r2SCAN+U run on VScCoO4 (space group No. 74) finished: formation energy = -2.67 eV per atom